[DFT-LDA] NbTi4N5 (#166): average DOS within approximately ±0.2 eV of the Fermi level = 0.383 states/eV per atom
[optB86b-vdW] GeTaCSn (Pmm2): average DOS within approximately ±0.2 eV of the Fermi level = 0.545 states/eV per atom, average vF = 4.548 10⁵ m/s
[SCAN] AgF (Pm-3m), +2% biaxial strain in the (001) plane, other dimensions held (remark: doubtful): average DOS within approximately ±0.2 eV of the Fermi level = 0.053 states/eV per atom
[DFT-LDA] cupric bromide (CuBr2) (#123) (remark: doubtful): average DOS within approximately ±0.2 eV of the Fermi level = 0.585 states/eV per atom
[r2SCAN meta-GGA] ReTe2 (P-3m1): average DOS within approximately ±0.2 eV of the Fermi level = 0.584 states/eV per atom, average vF = 4.765 10⁵ m/s, spin polarization ratio near the Fermi energy = 14.67 %, maximum local spin moment = 1.398 μ_B
[MS2] Nb2TaCaO6 (#8), on the lattice of BaTaNb2O6 (remark: doubtful): average DOS within approximately ±0.2 eV of the Fermi level = 0.286 states/eV per atom
[r2SCAN+rVV10] NbHf3N4 (#123): average DOS within approximately ±0.2 eV of the Fermi level = 0.331 states/eV per atom
[r2SCAN meta-GGA] Sn2CuAuNi4 (#166), -3.6% biaxial strain in the (10-10) plane: average DOS within approximately ±0.2 eV of the Fermi level = 0.583 states/eV per atom
[revPBE] WV2S6, sheet, on the lattice of WMo2S6: average DOS within approximately ±0.2 eV of the Fermi level = 0.482 states/eV per atom, spin polarization ratio near the Fermi energy = 18.24 %, maximum local spin moment = 0.227 μ_B
[PBE+D3(BJ)] Ti2S3Te (P3m1), +1% biaxial strain in the (0001) plane: average DOS within approximately ±0.2 eV of the Fermi level = 0.629 states/eV per atom, strain-induced change in total energy = 1.548 meV atom⁻¹, mean in-plane stress (negative in compression) = 1.408 GPa
[DFT (PBE)] ZrWTa2Si4 (#25): average DOS within approximately ±0.2 eV of the Fermi level = 0.413 states/eV per atom
[PBE+D3(BJ)] α-stannous oxide (#129): average DOS within approximately ±0.2 eV of the Fermi level = 0.036 states/eV per atom, structural energy difference relative to the Cmc21 form = -123.6 meV atom⁻¹
[DFT (PBEsol)] Co2LaB2 (#139), +0.8% biaxial strain in the (001) plane: average DOS within approximately ±0.2 eV of the Fermi level = 0.434 states/eV per atom, strain-induced change in total energy = 1.659 meV atom⁻¹, mean in-plane stress (negative in compression) = 2.634 GPa
[r2SCAN meta-GGA] SnNiCoSi (#99), -1.5% biaxial strain in the (001) plane (remark: doubtful): average DOS within approximately ±0.2 eV of the Fermi level = 0.517 states/eV per atom
[DFT (PBEsol)] Co3Ge2S2 (#166): average DOS within approximately ±0.2 eV of the Fermi level = 0.627 states/eV per atom, spin polarization ratio near the Fermi energy = 14.12 %, maximum local spin moment = 0.148 μ_B
[r2SCAN+rVV10] MoTaTe4, nanosheet, +3% biaxial strain in its plane: average DOS within approximately ±0.2 eV of the Fermi level = 0.652 states/eV per atom